DFT results

r²SCAN+SOC run on orthorhombic La4Ni3Sb8 in Fmm2, #42 finished: density of states within about 0.4 eV of the Fermi level = 0.553 states/eV per atom
DFT (r2SCAN) run on CaGeO3 perovskite in Pnma, #62, (001)-oriented surface, 5.3 Å thick finished: electron affinity = 2.26 eV
rev-vdW-DF2 run on triclinic CdAlCl4 in P-1, #2 finished: volume = 26.8 Å³/atom
hybrid DFT (HSE06) run on hexagonal Ca2Ni12P7 in P-6, #174, substitutional tellurium impurity at the phosphorus site (Te_P) (9-fold site), 1/14 substitution finished: density of states within about 0.4 eV of the Fermi level = 0.359 states/eV per atom
vdW-DF2 run on Ti2AlC MAX phase finished: density of states within about 0.4 eV of the Fermi level = 0.411 states/eV per atom
DFT (PBEsol) run on cubic PrRu4As12 in Im-3, #204, substitutional manganese impurity at the ruthenium site (Mn_Ru), 1/8 substitution finished: lattice constant a = 8.484 Å, mean distance from the doped site to its 6 nearest neighbours = 2.417 Å, change in volume per atom = 0.156 %
PET-OMat-S+D3(BJ) (machine-learned potential) run on KSnH in Ama2 finished: lowest optical phonon at the zone centre (negative if imaginary) = 53.43 cm⁻¹
DFT (r2SCAN) run on CaPdIn2 in Cmcm finished: formation energy = -0.72 eV/atom
r²SCAN+D3(BJ) run on orthorhombic InAl3As2Sb2 in Cmm2, #35 finished: computed widest gap near the Fermi level = 0.935 eV, computed gap between filled and empty levels = 0.935 eV
DD-r²SCANH run on rock-salt CaO in Fm-3m, #225, substitutional palladium impurity at the calcium site (Pd_Ca), 1/16 substitution finished: computed gap between filled and empty levels = 4.541 eV, net spin moment of the cell = 2 μB, largest spin moment on one atom = 1.430 μB
optB88-vdW run on cubic TaNiCuZn in F-43m, #216, substitutional gold impurity at the zinc site (Au_Zn), 1/8 substitution finished: density of states within about 0.4 eV of the Fermi level = 0.494 states/eV per atom
DFT (PBEsol) run on orthorhombic Mn3Fe6CoPt2 in Pmm2, #25, neutral missing manganese atom (V_Mn) (site 1 of 3), vs. pure elements, 48 atoms/cell (remark: doubtful) finished: formation energy = 2.39 eV
DFT (PBEsol) run on hexagonal CaHgSn in P6_3mc, #186, (10-10)-oriented surface, 8.3 Å thick finished: density of states within about 0.2 eV of the Fermi level = 0.643 states/eV per atom
r²SCAN+rVV10 run on MgC2 in P42/mnm, Au substituting for Mg, 1 in 16 (remark: doubtful) finished: computed widest gap near the Fermi level = 1.154 eV
r²SCAN+rVV10 run on W2MoAl in Ama2 finished: density of states within about 0.4 eV of the Fermi level = 0.374 states/eV per atom
HISS run on trigonal NbWV2S8 in P3m1, #156 finished: largest spin moment on one atom = 1.165 μB
DFT (PBEsol) run on orthorhombic NaNpCO5 in Pmn2_1, #31, neutral sodium self-interstitial (Na_i), vs. pure elements, 32 atoms/cell finished: formation energy = -1.24 eV
BEEF-vdW run on triclinic Sc5GeTe5 in P-1, #2, substitutional selenium impurity at the tellurium site (Se_Te) (site 3 of 3), 1/15 substitution finished: density of states within about 0.4 eV of the Fermi level = 0.331 states/eV per atom
r²SCAN+rVV10 run on orthorhombic TaVO5 in Pnma, #62, substitutional lead impurity at the vanadium site (Pb_V), 1/4 substitution (remark: doubtful) finished: computed widest gap near the Fermi level = 1.216 eV
DFT (PBEsol) run on hexagonal ordered Sn0.5Ge0.5 in P6_3mc, #186, (10-10)-oriented surface, 7.5 Å film with H-terminated surfaces finished: ionization energy = 4.49 eV
r²SCAN+SOC run on trigonal TaNb2N3 in P-3m1, #164, substitutional zirconium impurity at the niobium site (Zr_Nb) (site 1 of 2), 1/16 substitution finished: substitution energy = -1.07 eV
DFT (r2SCAN) run on MgTiPt6 in P4/mmm, neutral Ti vacancy, 32-atom cell, from the pure elements finished: formation energy = 4.73 eV
HISS run on LaScRhSi2 in I-4m2, (100) surface, 8.3 Å film finished: density of states within about 0.2 eV of the Fermi level = 0.420 states/eV per atom
DFT (r2SCAN) run on MgYAu2 in P63/mmc finished: density of states within about 0.2 eV of the Fermi level = 0.615 states/eV per atom
hybrid DFT (HSE06) run on trigonal ScTiIr in P31m, #157, substitutional tungsten impurity at the titanium site (W_Ti), 1/9 substitution finished: density of states within about 0.4 eV of the Fermi level = 0.676 states/eV per atom
rVV10 run on monoclinic BaSe2O5 in C2/c, #15, two-dimensional structure, 2 ML finished: electron affinity = 3.40 eV
DFT (r2SCAN) run on tetragonal TaPO5 in P4/nmm, #129, neutral missing phosphorus atom (V_P), vs. pure elements, 28 atoms/cell finished: formation energy = 16.57 eV
LDA+SOC run on tetragonal Ta5AlSi2 in I4/mcm, #140 finished: density of states within about 0.4 eV of the Fermi level = 0.274 states/eV per atom
SOGGA11 run on cubic Ti2Ni in Fd-3m, #227, substitutional vanadium impurity at the titanium site (6-fold site), 1/16 substitution finished: substitution energy = 0.32 eV
hybrid DFT (HSE06) run on rhombohedral Ru2PtAg in R3m, #160, (11-20)-oriented surface, 8.1 Å thick finished: work function = 4.56 eV
PET-OMAD-S (machine-learned potential) run on cubic Ca6HfSe2S6 in Fm-3m, #225 finished: bulk modulus = 51 GPa
DFT (r2SCAN) run on tetragonal BaAg3In in I4mm, #107, (100)-oriented surface, 10.0 Å thick finished: mean distance to the nearest neighbour = 2.868 Å, distance between the film's outermost nuclei = 8.302 Å, shortest distance between two atoms = 2.726 Å